{"formula": "V on Si's site near the interface of nitrided SiO2 on the polar faces of 4H-SiC", "case": "3.1 Å into the 4H-SiC from interface 1, the Si face, (0001), of 4H-SiC against nitrided SiO2", "xc": "hybrid DFT (HSE06)", "remark": "one site in one model; shallow levels aren't counted", "stable charge state at the VBM of 4H-SiC [e]": 1, "defect charge state with the Fermi level at the conduction band edge of 4H-SiC [e]": -1}
{"formula": "near-interface C dangling bond (three C–Si back bonds) in Al2O3/4H-SiC(0001) after Cl addition", "case": "1.1 Å into the 4H-SiC from interface 2, the C face, (000-1), of 4H-SiC against Al2O3", "xc": "DFT (r2SCAN)", "remark": "one site in one model; shallow levels aren't counted; a lower structure may be missing; the passivant doesn't stay bonded at the defect; the defect moves or rebonds away from this site; its depth differs with its charge", "stable charge state at the VBM of 4H-SiC [e]": -1, "defect charge state with the Fermi level at the conduction band edge of 4H-SiC [e]": -2}